Computed values

Within optPBE-vdW, the point defect Hᵢ[0] in hexagonal TiTe₂ [P6₃mc, No. 186] (in the tellurium-rich limit, using a cell of 24 atoms) is found to have a defect formation enthalpy ΔH_f of 0.9 eV.
The point defect Al_Co[0] in tetragonal TiCo₂Al₂ [I4/mmm, No. 139] (25 atoms per supercell, pure elements as reference) was studied in DFT-PBEsol, where its defect formation enthalpy ΔH_f equals -0.2 eV.
The point defect B_As[0] in rhombohedral GaBPAs [R3m, No. 160] (-1.2% biaxial epitaxial strain on (0001) (ordered-phase indexing), 28-atom simulation cell, elemental phases as reference) was studied in DFT (LDA), where its defect formation enthalpy ΔH_f equals 2.5 eV.
Within hybrid DFT (HSE06), a neutral Al vacancy (next to 6 Al, 3 Cu and 3 Ni) in Ni2CuAl2 [R3m] (35-atom cell, from the pure elements) (remark: doubtful: it includes the strain energy of another functional's geometry) is found to have a defect formation enthalpy ΔH_f of 1.3 eV.
The point defect V_Zn[0] in tetragonal MgCd₂ZnSe₄ [P4̄2m, No. 111] (32 atoms per supercell, pure elements as reference) was studied in PET-OMat-S+D3(BJ) (machine-learned potential), where its defect formation enthalpy ΔH_f equals 3.4 eV.
Within hybrid DFT (HSE06), the point defect Ta_Fe[0] in rhombohedral Ta₂Fe₃Co [R3̄m, No. 166] (24 atoms per supercell, pure elements as reference) (remark: doubtful: it includes the strain energy of another functional's geometry) is found to have a defect formation enthalpy ΔH_f of 0.4 eV.
Within PET-OMAD-S (machine-learned potential), the point defect V_La[0] (next to 6 Pt and 12 Zn) in orthorhombic La₂Pt₅Zn₅ [Pmmm, No. 47] (24 atoms per supercell, pure elements as reference) is found to have a defect formation enthalpy ΔH_f of 3.9 eV.
The point defect Neᵢ[0] in monoclinic Au₈In₃ [C2/m, No. 12] (in the indium-rich limit, using a cell of 33 atoms) was studied in DFT-PBEsol, where its defect formation enthalpy ΔH_f equals 3.8 eV.
A neutral Pd-on-Y antisite in YPdSn [P31m] (27-atom cell, from the pure elements) was studied in DFT (r2SCAN), where its defect formation enthalpy ΔH_f equals 2.7 eV.
Within r2SCAN+SOC, the point defect Cu_Y[0] in trigonal Y₃NiCu₂Al₃ [P31m, No. 157] (27 atoms per supercell, pure elements as reference) (remark: doubtful: it includes the strain energy of another functional's geometry) is found to have a defect formation enthalpy ΔH_f of 2.4 eV.
Within DFT (r2SCAN), a neutral Au-on-U antisite in UAuCu4 [F-43m] (24-atom cell, from the pure elements) (remark: not the ground state; doubtful: it includes the strain energy of another functional's geometry) is found to have a defect formation enthalpy ΔH_f of -1.3 eV.
The point defect V_Co[0] (8-fold site) in rhombohedral Fe₃Co₂Ga₃ [R3m, No. 160] (48 atoms per supercell, pure elements as reference) was studied in PET-OMat-S (machine-learned potential), where its defect formation enthalpy ΔH_f equals 1.0 eV.
A neutral Ni vacancy in EuNiGe3 [I4mm] (25-atom cell, from the pure elements) was studied in DFT (r2SCAN), where its defect formation enthalpy ΔH_f equals 1.7 eV.
The point defect Oᵢ[0] in tetragonal MoPd₉Ag₂ [P4/mmm, No. 123] (24 atoms per supercell, pure elements as reference) was studied in DFT-PBEsol, where its defect formation enthalpy ΔH_f equals 0.2 eV.
The point defect Hᵢ[0] in rhombohedral Zr₅C₃N₂ [R3̄m, No. 166] (40 atoms per supercell, pure elements as reference) was studied in DFT (LDA) (remark: doubtful: it includes the strain energy of another functional's geometry), where its defect formation enthalpy ΔH_f equals 0.6 eV.
Within MS-PBEl, the point defect Si_Ni[0] (next to 3 Ge and 3 Ni) in trigonal Sr₂Ni₄GeSi [P3̄m1, No. 164] (32 atoms per supercell, pure elements as reference) (remark: doubtful: it includes the strain energy of another functional's geometry) is found to have a defect formation enthalpy ΔH_f of 0.2 eV.
The point defect Sᵢ[0] in triclinic Ge₆SSe₃Te₂ [P1, No. 1] (36 atoms per supercell, pure elements as reference) was studied in DFT (r2SCAN) (remark: doubtful: it includes the strain energy of another functional's geometry), where its defect formation enthalpy ΔH_f equals 1.8 eV.
The point defect V_Ag[0] (site 1 of 2) in orthorhombic Ba₅Ag₂Sn [Fmmm, No. 69] (32 atoms per supercell, pure elements as reference) was studied in DFT (r2SCAN), where its defect formation enthalpy ΔH_f equals 0.9 eV.
Within r2SCAN+rVV10, the point defect V_Ag[0] (site 2 of 2) in rhombohedral Ag₄Al₃ [R3, No. 146] (in the silver-rich limit, using a cell of 28 atoms) (remark: doubtful: it includes the strain energy of another functional's geometry) is found to have a defect formation enthalpy ΔH_f of 0.7 eV.
Within BEEF-vdW, a neutral Se-on-S antisite (site 3 of 4) in CdZn5S4Se2 [Pm] (24-atom cell, from the pure elements) is found to have a defect formation enthalpy ΔH_f of 0.3 eV.
A neutral P interstitial in CaPt3P [I4mm] (25-atom cell, from the pure elements) was studied in DFT-PBEsol (remark: doubtful: the cell, or its vacuum, may be too small for this result), where its defect formation enthalpy ΔH_f equals 1.7 eV.
The point defect V_Nb[0] in monoclinic Nb₂WS₅Se [Cm, No. 8] (36 atoms per supercell, pure elements as reference) was studied in DFT (r2SCAN) (remark: doubtful: it includes the strain energy of another functional's geometry), where its defect formation enthalpy ΔH_f equals 6.5 eV.
The point defect Mn_In[0] in rhombohedral Mn₂InTaO₆ [R3, No. 146] (40 atoms per supercell, pure elements as reference) was studied in DFT (r2SCAN) (remark: doubtful: the run may have ended in a false, metastable or unconverged electronic or spin state), where its defect formation enthalpy ΔH_f equals -0.2 eV.
Within DFT-PBEsol, the point defect V_In[0] (site 2 of 8) in monoclinic In₄P₂AsSb [Cm, No. 8] (32 atoms per supercell, pure elements as reference) (remark: doubtful) is found to have a defect formation enthalpy ΔH_f of 2.7 eV.